First-principles data

Within DFT (PBEsol), InSe [I4/mmm] (-3% biaxial strain in the (110) plane) is found to have a density of states N(E) averaged over approximately E$_{F}$ ± 0.2 eV of 0.139 states/eV per atom, an E$_{strained}$ − E$_{unstrained}$ of 22.70 meV atom⁻¹ and a ⟨σ$_{∥}$⟩ (tension positive) of -5.424 GPa.
Within DFT (PBEsol), Zn$_{2}$Si$_{2}$P$_{3}$Sb [C2, no. 5] is found to have a lowest zone-center optical phonon frequency (negative if imaginary) of 81.53 cm-1.
Within hybrid DFT (HSE06), LaNaK$_2$F$_6$ [I4/m, no. 87] ((001) in-plane biaxial strain of -1.5%) is found to have a computed energy band gap of 8.2 eV.
BaCu$_{2}$TiS$_{4}$ [I222, no. 23] was studied in hybrid DFT (HSE06), where its cell volume per atom equals 23 Å³/atom.
Within r²SCAN+D3(BJ), CAl$_{4}$Br$_{6}$O [R3m, no. 160] is found to have a cell volume per atom of 29 Å³/atom.
Within HSE06+D3(BJ), GeAsSe [Pnna, no. 52] ((001) biaxial strain, ε = +2.25%) is found to have a computed E$_{g}$^dir of 2.157 eV.
Within DFT (PBEsol), Ta5MoSi8 [Amm2] is found to have a cell volume per atom of 15 Å³/atom.
Within DFT (PBEsol), Pb$_{4}$Se$_{3}$Te [R3m, no. 160] is found to have a cell volume per atom of 38 Å³/atom.